crystal; space group; case; functional; density of states within about 0.4 eV of the Fermi level [states/eV per atom]
FePdSi₄; R3̄m; Ni(Pd) center, 1 in 4; DFT-LDA; 0.456
N₂TiZr; P4/mmm; V(Ti)⁰ center, 32-atom cell; GGA-PBEsol; 0.406
GeSi6C6Sn; Cm; neutral C-on-Si antisite (site 2 of 6), 42-atom cell; GGA-PBE; 0.113
CHfMoN; P3m1; -; GGA-PBE; 0.398